Q: What does GGA-PBEsol give for the (110) surface of InN (F-43m) (7.1 Å film)?
A: The surface energy σ is 1.4 J/m².

Q: What does r²SCAN give for CeTe (Fm-3m)?
A: The magnetic moment per atom is 0.6 μ_B/atom.

Q: What does GGA-PBE give for a 2D form of GeTiO3?
A: The ionization energy is 5.7 eV.

Q: What does GGA-PBE give for a neutral Nb-on-V antisite in Nb2VTiN4 (P-3m1) (32-atom cell)?
A: The DOS within ~0.4 eV of EF is 0.510 states/eV per atom.

Task: estimate the r²SCAN result for ordered Ta0.25Nb0.75Ru(010) (Cmmm) (11.9 Å thick layer).
Answer: DOS within ~0.2 eV of EF 0.791 states/eV per atom

Q: What does HSE06@PBE give for 3C-SiC(110) (F-43m) (slab thickness 7.7 Å, H-passivated)?
A: The electron affinity is 2.7 eV.

Q: What does GGA-PBEsol give for NaLiBaCa5N2 (Amm2)?
A: The volume per atom is 30 A^3/atom.

In experiments on CsF (Fm-3m), the band gap is 9.8 eV (rock salt, mostly low-temperature values).
Q: What does GGA-PBE give for rock-salt CsF (Fm-3m)?
A: The computed largest spacing between adjacent energy levels near the Fermi level is 5.296 eV and the computed E_gap (HOMO-LUMO) is 5.296 eV.

Q: What does MACE-MPA-0 (machine-learned potential) give for Mg3Si2GeN3P3 (P31m)?
A: The compression modulus is 98 GPa.

Task: estimate the r²SCAN result for a film, in (111) orientation, of Fe (~7 Å thick, outermost Fe replaced by Ru) (remark: doubtful).
Answer: work function 4.1 eV

Q: What does LDA give for the (001) surface of KFeCl3 (Pnma) (14.2 Å film)?
A: The maximum site-projected spin moment is 3.472 μ_B.

Task: estimate the GGA-PBE result for the (010) surface of HfTiSi2 (Pmc21) (5.1 Å film).
Answer: surface energy σ 2.3 J/m²

Task: estimate the LDA (VWN) result for NiAl (R-3m).
Answer: DOS within ~0.2 eV of EF 0.388 states/eV per atom and mean Fermi velocity ⟨vF⟩ 6.496 10⁵ m/s

Q: What does MACE-MPA-0 (machine-learned potential) give for ordered In0.5Ga0.5P (Cm)?
A: The volume per atom is 24 A^3/atom.

Task: estimate the r2SCAN+rVV10 result for the C_As defect (site 2 of 6) in InAl3Ga2As6 (P3m1) (dopant: C, 16.7%).
Answer: computed largest spacing between adjacent energy levels near the Fermi level 0.944 eV and computed E_gap (HOMO-LUMO) 0.000 eV

Task: estimate the GGA-PBEsol result for NiCu3(110) (Pmmm) (4.1 Å thick layer).
Answer: surface energy σ 1.8 J/m²

Task: estimate the HSE06@PBE result for Ge4S2SeTe (Pm).
Answer: computed Eg^dir 0.951 eV

Task: estimate the GGA-PBE result for CuO(101) (P4_2/mmc) (5.1 Å thick layer).
Answer: DOS within ~0.2 eV of EF 0.696 states/eV per atom

Q: What does GGA-PBE give for a sheet of MnPtSe3S?
A: The average nearest-neighbor distance ⟨dNN⟩ is 2.439 Å, the out-of-plane distance between the outermost atoms is 2.814 Å, the unit-cell parameter a is 3.600 Å, the b is 6.217 Å, the mean S–neighbor distance (3 nearest neighbors) is 2.383 Å and the mean Se–neighbor distance (3 nearest neighbors) is 2.509 Å.

As measured, bulk GeS2 (phase not stated) has a band gap of 3.4 eV.
Task: estimate the HSE06@PBE result for a 2D form of GeS2 (P4_2/nmc) (3-layer-thick film).
Answer: computed band gap 2.3 eV

Task: estimate the GGA-PBE result for the (110) surface of L10 PdAu (P4/mmm) (10.0 Å film) (remark: doubtful: it includes the strain energy of another functional's geometry).
Answer: surface energy σ 1.3 J/m²

Q: What does PBEsol+D3(BJ)+SOC give for the (11-20) surface of LiGeSi (R3m) (5.8 Å film)?
A: The DOS within ~0.2 eV of EF is 0.265 states/eV per atom.

Q: What does GGA-PBEsol give for Zr2VN3(10-10) (P-3m1) (8.1 Å thick layer) (remark: doubtful)?
A: The surface energy σ is 2.6 J/m².

Q: What does GGA-PBE give for a neutral O vacancy (next to 2 Nb) in Pb2TiNbO6 (P4/mmm) (30-atom cell) (remark: doubtful: the average over energy may be far from the value at the Fermi level itself, and can even change the other way)?
A: The DOS within ~0.4 eV of EF is 0.284 states/eV per atom.

Q: What does LDA give for CaGa2(10-10) (P6_3/mmc) (3.9 Å thick layer)?
A: The computed band gap is 0.0 eV.

Q: What does GGA-PBE give for LaCo2B2(100) (I4/mmm) (7.1 Å thick layer)?
A: The work function is 3.8 eV.

Task: estimate the GGA-PBEsol result for InGaAl6P6As2 (Cm).
Answer: E_f -0.5 eV per atom

Q: What does GGA-PBEsol give for Li4CaMgSi2(11-20) (R3m) (6.7 Å thick layer)?
A: The ionization energy is 3.5 eV.

Q: What does GGA-PBEsol give for gamma-AlH3(010) (11.0 Å thick layer)?
A: The film thickness measured between the outermost atomic centers is 10.53 Å and the minimum distance between any two atoms is 1.608 Å.

Task: estimate the GGA-PBE result for Y3TlZnP4 (P-43m).
Answer: unit-cell parameter a 6.486 Å

Q: What does r²SCAN give for the Va_B^{×} defect (site 1 of 2) in Ta3V3B4 (P2/m) (supercell size: 30 atoms, reference: pure elements)?
A: The energy of formation is 3.2 eV.

Task: estimate the GGA-PBE result for the Cd_Na defect (site 4 of 6) in Na3WN3 (Cc) (1 out of 12).
Answer: unit-cell parameter a 13.88 Å, b 11.16 Å, c 6.341 Å, mean dopant–neighbour distance over the 4 closest atoms 2.359 Å and change in cell volume per atom -0.003 %